DFT results

PtPd₈ (I4/mmm), neutral O interstitial defect (Oᵢ), 27-atom supercell by DFT-r2SCAN => max. displacement of host atoms 0.216 Å
aluminum antimonide, Re substituting for Al (Re_Al), 1 out of 16 by r2SCAN0 => calculated maximum bandgap in the neighbourhood of the Fermi energy 2.072 eV, calculated HOMO-LUMO gap 2.072 eV [expt.: undoped AlSb (zincblende, F-43m): band gap = 1.6 eV (0 K)]
AlB₂P₂As (I-4m2) by HSE12 => calculated smallest valence-to-conduction band gap at the same k-point 1.714 eV, harmonic mean of the directional hole effective masses 0.293 m0
CoPt₅(110) (P4/mmm), 7.7 Å thick film by SOGGA => E_vac − EF 5.50 eV